[rev-vdW-DF2] reaction Mo(CH3NCH2)* → Mo* + CH3NCH2* on Mo/N-terminated β-Mo2N(001) (remark: this method missed its lab check; the barrier may be too low, as DFT didn't follow the whole path): barrier height from the adsorbed reactant to the transition state = 0.70 eV
[optB88-vdW//rev-vdW-DF2] reaction Si(CH3)(N(CH3)2)* → N(CH3)2* + SiCH3* on Mo(110) (remark: the same calculation in rev-vdW-DF2 missed its lab check): barrier height from the adsorbed reactant to the transition state = 0.26 eV
[optB88-vdW//rev-vdW-DF2] CHNH₂* dissociation to CNH₂* + H* on the HfN(100) surface exposing both Hf and N (remark: the same calculation in rev-vdW-DF2 missed its lab check; the program warned about an electronic state): barrier height from the adsorbed reactant to the transition state = 1.27 eV
[r2SCAN+rVV10//rev-vdW-DF2] surface reaction SiFI₂* → SiFI* + I* on the Si-terminated PtSi(011) surface (axes b < a < c) (remark: the same calculation in rev-vdW-DF2 missed its lab check; the saddle has no imaginary mode on a rigid slab): barrier height from the adsorbed reactant to the transition state = 0.09 eV
[r2SCAN+rVV10//rev-vdW-DF2] elementary step CO* → C* + O* on IrAl(110) (Al/Ir-terminated) (remark: the same calculation in rev-vdW-DF2 missed its lab check): barrier height from the adsorbed reactant to the transition state = 3.00 eV, ETS relative to the gas-phase reactant = 0.58 eV
[r2SCAN+rVV10//rev-vdW-DF2] the reaction Al(CH3CH(CH2)CH3)2(acac)* → Al(CH3CH(CH2)CH3)(acac)* + CH3CH(CH2)CH3* on Al/Rh-terminated RhAl(110), acac: acetylacetonate (remark: the same calculation in rev-vdW-DF2 missed its lab check; only an estimate, as no saddle converged): barrier height from the adsorbed reactant to the transition state = 0.30 eV, ETS relative to the gas-phase reactant = -1.83 eV
[rev-vdW-DF2] reaction Ti(CH3CH(CH3)O)4(NH3)* → Ti(CH3CH(CH3)O)3(NH3)* + CH3CH(CH3)O* on N/Ti-terminated TiN(100) (remark: this method missed its lab check): barrier height from the adsorbed reactant to the transition state = 1.09 eV
[optB88-vdW//rev-vdW-DF2] *Si₂H₆ → *SiH₃SiH₂ + *H on Ir(111) predosed with silicon to 7.8 atoms nm⁻², supercell area of 1.03 nm² (remark: the same calculation in rev-vdW-DF2 missed its lab check on clean surfaces' barriers): barrier height from the adsorbed reactant to the transition state = 0.37 eV, reverse reaction barrier with respect to separately adsorbed products = 1.39 eV, ETS relative to the gas-phase reactant = -0.05 eV
[r2SCAN+rVV10//rev-vdW-DF2] ligand dissociation step AlH(Me-amd)(ad) → AlH(ad) + Me-amd(ad) on copper (111), Me-amd: N,N'-dimethylacetamidinate (remark: the same calculation in rev-vdW-DF2 missed its lab check; DFT didn't follow the whole path): barrier height from the adsorbed reactant to the transition state = 1.15 eV
[rev-vdW-DF2] reaction CHCHCCH* → C₂H₂* + CHC* on Si-terminated IrSi(011) (axes b < a < c) (remark: this method missed its lab check): barrier height from the adsorbed reactant to the transition state = 2.29 eV
[optB88-vdW//rev-vdW-DF2] CH₂CHCHC* → CHCHCHC* + H* on the Si-terminated CoSi₂(111) surface (remark: the same calculation in rev-vdW-DF2 missed its lab check): barrier height from the adsorbed reactant to the transition state = 0.61 eV
[rev-vdW-DF2] H transfer from adsorbed Hacac to the Ru(0001) surface to form adsorbed acetylacetonate, Hacac: acetylacetone (enol), acac: acetylacetonate (remark: this method missed its lab check): barrier height from the adsorbed reactant to the transition state = 0.61 eV, ETS relative to the gas-phase reactant = -1.17 eV
[r2SCAN+rVV10//rev-vdW-DF2] WCl₅(a) → WCl₄(a) + Cl(a) on the Si-terminated (112) face of the tetragonal polymorph of WSi₂ (remark: the same calculation in rev-vdW-DF2 missed its lab check; a reactant or product has no intact minimum; further bonds break past the saddle): barrier height from the adsorbed reactant to the transition state = 0.07 eV, ETS relative to the gas-phase reactant = -3.12 eV
[RPBE//rev-vdW-DF2] the reaction CH2NH2* → CHNH2* + H* on N-terminated ε-TaN(10-11): barrier height from the adsorbed reactant to the transition state = 0.84 eV
[r2SCAN+rVV10//rev-vdW-DF2] the reaction HCHO* → CH2* + O* on Al/Ni-terminated NiAl(110) (remark: the same calculation in rev-vdW-DF2 missed its lab check): barrier height from the adsorbed reactant to the transition state = 0.65 eV, ETS relative to the gas-phase reactant = -0.75 eV
[r2SCAN+rVV10//rev-vdW-DF2] CH₃OH(a) → CH₂OH(a) + H(a) on the Si-terminated (112) face of the tetragonal polymorph of MoSi₂ (remark: the same calculation in rev-vdW-DF2 missed its lab check): barrier height from the adsorbed reactant to the transition state = 1.79 eV, ETS relative to the gas-phase reactant = 0.96 eV
[RPBE//rev-vdW-DF2] HCHO* → HCO* + H* on the Al-terminated Al₃Ta(110) surface (remark: the top lies below the separated reactants or products): barrier height from the adsorbed reactant to the transition state = 0.86 eV, ETS relative to the gas-phase reactant = 0.00 eV
[optB88-vdW//rev-vdW-DF2] the reaction C2H6* → 2 CH3* on Si-terminated TiSi(210) (axes b < c < a) (remark: the same calculation in rev-vdW-DF2 missed its lab check): barrier height from the adsorbed reactant to the transition state = 2.51 eV, ETS relative to the gas-phase reactant = 2.11 eV
[optB88-vdW//rev-vdW-DF2] reaction Al(CH3CH(CH2)CH3)(acac)* → Al(CH3CH(CH2)CH3)* + acac* on Al-terminated RuAl(100), acac: acetylacetonate (remark: the same calculation in rev-vdW-DF2 missed its lab check; DFT didn't follow the whole path): barrier height from the adsorbed reactant to the transition state = 2.21 eV
[optB88-vdW//rev-vdW-DF2] *CHCHCHCCH → *CHCCH + *C₂H₂ on the Si-terminated (101̄2) facet of TaSi₂ (remark: the same calculation in rev-vdW-DF2 missed its lab check): barrier height from the adsorbed reactant to the transition state = 1.02 eV
[r2SCAN+rVV10//rev-vdW-DF2] reaction SiH* → H* + Si* on Si/Ti-terminated C54-TiSi2(131) (axes a < b < c) (remark: the same calculation in rev-vdW-DF2 missed its lab check): barrier height from the adsorbed reactant to the transition state = 0.22 eV
[optB88-vdW//rev-vdW-DF2] CH₃N(CH₂)NH₂* → CH₃N(CH)NH₂* + H* on W(110) (remark: the same calculation in rev-vdW-DF2 missed its lab check): barrier height from the adsorbed reactant to the transition state = 0.52 eV
[r2SCAN+rVV10//rev-vdW-DF2] the reaction cyclo[CH2CH2CH2CHCH]* → cyclo[CH2CH2CHCHCH]* + H* on Rh(211) (remark: the same calculation in rev-vdW-DF2 missed its lab check; the slab's lower magnetic state isn't used): barrier height from the adsorbed reactant to the transition state = 0.22 eV, ETS relative to the gas-phase reactant = -1.96 eV
[r2SCAN+rVV10//rev-vdW-DF2] *CH₃CH → *CH₃ + *CH on the Si-terminated (110) facet of Mo₅Si₃ (remark: the same calculation in rev-vdW-DF2 missed its lab check): barrier height from the adsorbed reactant to the transition state = 1.79 eV